[r²SCAN+rVV10, for the best-conducting or the mean polarisation] CoSe2Cl2 [P2/m, no. 10], wavelength: 2000, thickness: 10: energy of the lowest plasmon for the best-conducting or the mean polarisation = 22.11 eV
[r²SCAN, for the best-conducting or the mean polarisation] ScTiRh5P2 [P4/mmm], wavelength: 405, thickness: 10: energy of the lowest plasmon for the best-conducting or the mean polarisation = 18.58 eV
[r²SCAN, for the best-conducting or the mean polarisation] LiZn2 [Cmcm, no. 63]: energy of the lowest plasmon for the best-conducting or the mean polarisation = 11.81 eV
[r²SCAN, for the best-conducting or the mean polarisation] Hf3TaN5 [Cm], wavelength: 633, thickness: 10: energy of the lowest plasmon for the best-conducting or the mean polarisation = 2.19 eV
[r²SCAN, for the best-conducting or the mean polarisation] nickeline (NiAs) [P63/mmc] (remark: above a zero of ε1 at 2.93 eV that is too damped to count): energy of the lowest plasmon for the best-conducting or the mean polarisation = 20.76 eV
[r²SCAN, for the best-conducting or the mean polarisation] BaCaPt [Pnma, no. 62], wavelength: 633, thickness: 10: energy of the lowest plasmon for the best-conducting or the mean polarisation = 2.68 eV
[r²SCAN, for the best-conducting or the mean polarisation] CaRh2Si2 [I4/mmm, no. 139] (remark: above a zero of ε1 at 2.49 eV that is too damped to count): energy of the lowest plasmon for the best-conducting or the mean polarisation = 15.46 eV
[r²SCAN, for the best-conducting or the mean polarisation] SrCaAu2 [Fm-3m] (remark: above a zero of ε1 at 2.36 eV that is too damped to count): energy of the lowest plasmon for the best-conducting or the mean polarisation = 10.65 eV
[PBE, for the best-conducting or the mean polarisation] Y2Zr2Te5 [P-3m1, no. 164], wavelength: 800, thickness: 10: energy of the lowest plasmon for the best-conducting or the mean polarisation = 16.01 eV
[r²SCAN, for the best-conducting or the mean polarisation] BiPtS [P2_13, no. 198] (remark: above a zero of ε1 at 0.33 eV that is too damped to count): energy of the lowest plasmon for the best-conducting or the mean polarisation = 18.99 eV
[r²SCAN, for the best-conducting or the mean polarisation] MgPt2Ga2Ge [P-4m2, no. 115]: energy of the lowest plasmon for the best-conducting or the mean polarisation = 16.21 eV
[r²SCAN+D4, for the best-conducting or the mean polarisation] 1T-TiTe2: energy of the lowest plasmon for the best-conducting or the mean polarisation = 17.64 eV